r²SCAN+rVV10 run on C₁₆H₁₈N₂ (P1̄) finished: mean Bader atomic volume of carbon = 9.9 Å^3, mean Bader atomic volume of hydrogen = 6.5 Å^3, mean Bader atomic volume of nitrogen = 13.6 Å^3
r²SCAN+rVV10 run on Ag5MnBr12 (C2/m) finished: mean Bader atomic volume of silver = 18.0 Å^3, mean Bader atomic volume of manganese = 10.7 Å^3, mean Bader atomic volume of bromine = 31.5 Å^3
r2SCAN run on La₂FePtSi₄ (Amm2) finished: mean Bader atomic volume of lanthanum = 21.2 Å^3, mean Bader atomic volume of iron = 13.7 Å^3, mean Bader atomic volume of platinum = 22.9 Å^3, mean Bader atomic volume of silicon = 18.4 Å^3
r2SCAN run on YNi₆Sn₆ (Immm) finished: mean Bader atomic volume of yttrium = 15.1 Å^3, mean Bader atomic volume of nickel = 13.5 Å^3, mean Bader atomic volume of tin = 19.9 Å^3